First-principles data

| compound | symmetry | system | functional | remark | result |
|---|---|---|---|---|---|
| ordered NbSnTe0.5S2.5Se | Cm | - | r2SCAN+rVV10 | - | density of states within about 0.4 eV of the Fermi level 0.334 states/eV per atom; energy of mixing from NbSnS3Se and NbSnTe3Se in the Pm structure 11.58 meV/atom |
| Pd2Mo | I4/mmm | - | HSE06 | - | density of states within about 0.4 eV of the Fermi level 0.579 states/eV per atom |
| SnZnCu2Se3Te | Cm | Mg replacing Zn, 1 in 4 | PBEsol | - | density of states within about 0.4 eV of the Fermi level 0.153 states/eV per atom |
| Zr2Nb2B3 | C2/m | - | PBEsol | - | density of states within about 0.4 eV of the Fermi level 0.447 states/eV per atom; shear modulus (Hill average) 102.3 GPa; Young's modulus (Hill average) 255.2 GPa; highest zone-centre vibration of the computed cell 626.5 cm⁻¹; Poisson's ratio (Hill average) 0.248; longitudinal speed of sound in a polycrystal 6.835 km/s |
| MgYZn4 | P6/mmm | neutral Y vacancy, 36-atom cell | HSE06 | - | density of states within about 0.4 eV of the Fermi level 0.395 states/eV per atom |
| AlB2-type YB2 | P6/mmm | Gd substituting for Y, 1 in 18 | MS1 | - | density of states within about 0.4 eV of the Fermi level 0.312 states/eV per atom; spin polarisation near the Fermi level -1.22 %; net spin moment of the cell 7.696 μB; largest spin moment on one atom 6.933 μB |
| NbVO4 | Pmma | - | HSE06 | - | density of states within about 0.4 eV of the Fermi level 0.176 states/eV per atom; spin polarisation near the Fermi level 49.06 %; largest spin moment on one atom 1.274 μB |
| V2MoPd | P4/nmm | - | r2SCAN+SOC | doubtful: the average over energy may be far from the value at the Fermi level itself, and can even change the other way | density of states within about 0.4 eV of the Fermi level 0.798 states/eV per atom |
| Ni4HfSi2 | P4_2/mnm | Sn replacing Si, 1 in 8 | r2SCAN | - | density of states within about 0.4 eV of the Fermi level 0.713 states/eV per atom |
| W2Y5S12 | C2/m | - | r2SCAN | doubtful: a missing or small moment may come from starting with too little spin, or none | density of states within about 0.4 eV of the Fermi level 0.269 states/eV per atom |
| CrV5 | Cmmm | Mn replacing vanadium (site 2 of 3), 5% Mn | PBEsol | - | density of states within about 0.4 eV of the Fermi level 1.301 states/eV per atom |
| AgPd3La2P4 | C222 | Pt replacing Pd (4-fold site), 1 in 9 | PBEsol | - | density of states within about 0.4 eV of the Fermi level 0.336 states/eV per atom |
| AgPd5Y2 | I4/mmm | - | HSE06 | - | density of states within about 0.4 eV of the Fermi level 0.139 states/eV per atom |
| Ni3Fe5Mn2 | P2/m | neutral Ni-on-Mn antisite, 40-atom cell | r2SCAN+rVV10 | - | density of states within about 0.4 eV of the Fermi level 0.651 states/eV per atom; spin polarisation near the Fermi level -54.36 %; net spin moment of the cell 91.44 μB; largest spin moment on one atom 3.547 μB |
| L12 Pt3Ti | - | Zn replacing Ti, 1 in 8 | HSE06 | doubtful | density of states within about 0.4 eV of the Fermi level 0.244 states/eV per atom |
| Al2WTi4C3 | R3m | neutral Al-on-W antisite, 40-atom cell | LDA | - | density of states within about 0.4 eV of the Fermi level 0.369 states/eV per atom |
| ordered Ta0.25Nb0.75PtSi | Pm | - | OFR2 | - | density of states within about 0.4 eV of the Fermi level 0.548 states/eV per atom |
| InHf4N | P2/m | Sn replacing Hf (site 3 of 5), 6.25% Sn | HSE06 | doubtful: the average over energy may be far from the value at the Fermi level itself, and can even change the other way | density of states within about 0.4 eV of the Fermi level 0.426 states/eV per atom |
| W5MoIr5Cu | Pm | Ta substituting for W (site 5 of 5), 1 in 10 | PBEsol | - | density of states within about 0.4 eV of the Fermi level 0.606 states/eV per atom |
| AlCo2Si2 | P-3m1 | Tl replacing Al, 1 in 6 | HSE06 | - | density of states within about 0.4 eV of the Fermi level 0.233 states/eV per atom |
| Hf2CrN3 | P-3m1 | Mn substituting for Cr, 1 in 8 | r2SCAN | - | density of states within about 0.4 eV of the Fermi level 0.260 states/eV per atom; spin polarisation near the Fermi level -23.95 %; net spin moment of the cell 19.38 μB; largest spin moment on one atom 4.032 μB |
| Co3U2Si | P6_3/mmc | - | optPBE-vdW | - | density of states within about 0.4 eV of the Fermi level 1.567 states/eV per atom; spin polarisation near the Fermi level 6.28 %; largest spin moment on one atom 0.267 μB |
| Ta4CoP | P4/mcc | - | r2SCAN+rVV10 | - | density of states within about 0.4 eV of the Fermi level 0.644 states/eV per atom |
| NbTi2B4 | Immm | - | PBEsol | - | density of states within about 0.4 eV of the Fermi level 0.322 states/eV per atom |
| TaTiVC3 | P3m1 | - | TM | - | density of states within about 0.4 eV of the Fermi level 0.355 states/eV per atom |
| Y2IrAuC | P4/mmm | Ni substituting for Au, 25% Ni | HISS | - | density of states within about 0.4 eV of the Fermi level 0.280 states/eV per atom |
| Cu6YO8Cl | Fm-3m | - | r2SCAN+rVV10 | - | density of states within about 0.4 eV of the Fermi level 0.453 states/eV per atom |
| RuIrCo2Zn12 | Fmm2 | - | HSE06 | - | density of states within about 0.4 eV of the Fermi level 0.329 states/eV per atom |
| InZr3B | Pm-3m | C replacing B, 25% C | HSE06 | - | density of states within about 0.4 eV of the Fermi level 0.422 states/eV per atom |
| InCo4Se8 | I-4m2 | - | rev-vdW-DF2 | - | density of states within about 0.4 eV of the Fermi level 0.650 states/eV per atom |
| LaPdGa | P-6m2 | In substituting for Ga, 1 in 12 | r2SCAN+SOC | - | density of states within about 0.4 eV of the Fermi level 0.709 states/eV per atom |
| Ir3Ca5O12 | P-62m | Na replacing Ir, 1 in 6 | PBEsol | - | density of states within about 0.4 eV of the Fermi level 0.572 states/eV per atom |